Task: estimate the RPBE-D3//r2SCAN+rVV10 result for SiH(NMe2)3 adsorbed on bare AlN(10-10) (coverage 1.08 per nm², reacted: split into SiC4H13N2 (on Al and N) and C2H6N (on Al), 1 Si-N bond opened) (remark: not checked against measurements; other products may be lower).
Answer: E_ads for reactive adsorption from the gas phase (negative if exothermic) -3.86 eV